PET-OMAD-S (machine-learned potential) predicts that Sb2Se in I41/amd has a lowest zone-center optical phonon frequency (negative if imaginary) of 36.46 cm⁻¹.

MACE-MPA-0 (machine-learned potential) predicts that Pb2ZrSnO6 in Cm (remark: without LO-TO splitting) has a highest-frequency Γ mode without LO–TO splitting of 698 cm⁻¹.

PBE0@PBE predicts that WSe3 in P4/ncc has a computed smallest direct gap of 1.534 eV.

DFT (PBEsol) gives Ni₆GeSi in #123 (+2% biaxial strain parallel to (001), zero out-of-plane strain) a mean nearest-neighbor separation of 2.477 angstrom, a minimum distance from Si to its nearest neighbors of 2.462 angstrom and a maximum first-shell Si–neighbour separation r_max of 2.520 angstrom.

DFT (PBE) predicts that CoVSi in #216 has an enthalpy of formation of -0.55 eV atom⁻¹.

PBEsol0 predicts that SnGe₃S₂Se₂ in #6 (uniaxial [010] strain of +2.4%) has a computed smallest direct gap of 2.042 eV.

DFT (PBEsol) gives TiNb3O8 in Immm (-2% biaxial strain in the (001) plane) an atomic volume of 11.0 Å³ per atom.

DFT (LDA) gives Cd₅Se₂Te₃ in #119 an enthalpy of formation of -0.42 eV atom⁻¹.

WC gives Ni₂FeO₄ in #227 (+1.5% biaxial strain parallel to (001), zero out-of-plane strain) (remark: doubtful) a DOS near EF (about ±0.4 eV) of 0.797 states/eV per atom, an energy difference ΔE with respect to the unstrained lattice of 6.091 meV/atom and an average of the two in-plane principal stresses (tension taken as positive) of 6.842 GPa.

DFT (PBE) gives Sc₂GeSiO₇ in #8 (constrained to the In₂GeSiO₇ lattice) a computed smallest direct gap of 4.213 eV.

DFT (r2SCAN) gives CrHfC₂ in #123 (remark: not the ground state) an elastic stiffness c12 of 130.1 GPa, an elastic stiffness c13 of 100.7 GPa, an elastic stiffness c33 of 474.4 GPa, an elastic stiffness c44 of 145.6 GPa, a largest single-site spin moment (m_max) of 2.432 μB and a ν (Hill average) of 0.278.

DFT (PBE) gives NbTa₂N₃ in #187 an atomic volume of 10.9 Å³ per atom.